Simulation summary

Formula  Symmetry  Case  Theory  Remark  Result  observed
tetragonal BeGeSb2  I-42d, tetragonal  -  RPBE  −0.69 eV on another face  adsorption energy of OH calculated with the RPBE functional -0.44 eV  -
monoclinic Cd3Te2Se  Cc, monoclinic  -  r2SCAN+rVV10  -  heat of formation -0.58 eV atom⁻¹  -
orthorhombic AlYSe3  Cmc21, orthorhombic  -  G0W0 with spin-orbit coupling  -  calculated E_g 3.25 eV  -
(010)-oriented orthorhombic Ir3La2Ge5 surface  Ibam, orthorhombic  -  r2SCAN meta-GGA  on (010), O next to La, H to Ir and La  E_a(H2O* dissociation, r2SCAN) 0.56 eV; E_TS for H2O dissociation in r2SCAN -0.278 eV  -
triclinic Al7InLuLa7O24  P1, triclinic  -  r2SCAN meta-GGA  -  compression modulus 193 GPa  -
cubic Ga6FeTb4Ge6  Im-3m, cubic  -  r2SCAN meta-GGA  -  heat of formation -0.49 eV atom⁻¹  -
hexagonal MoN2  P-6m2, hexagonal  -  r2SCAN meta-GGA  -  heat of formation -0.40 eV atom⁻¹  -
monoclinic TaLuO4  P2/c, monoclinic  O-on-Lu antisite defect (O_Lu)  the study of a defect (r2SCAN, against HSE06's band edges)  -  defect formation energy for a midgap Fermi level, minimized over the allowed atomic chemical potentials 4.25 eV  -
monoclinic Pb4SeBr6  Cm, monoclinic  -  HSE06 hybrid DFT  -  calculated E_g 2.69 eV  Pb4SeBr6 (Imm2): optical gap = 1.6 eV (single crystal, 298 K, approximate value, reflectance)
(110)-oriented tetragonal WVTa surface  I4mm, tetragonal  -  r2SCAN meta-GGA  -  work function φ 4.82 eV  -
CaAs2P  C2/m  -  r2SCAN+rVV10  -  V/N 22.0 A^3/atom  -
hexagonal AlSc2  P63/mmc, hexagonal  -  r2SCAN meta-GGA  the magnetic order is undecided  net magnetic moment μ 0.26 μ_B/atom  -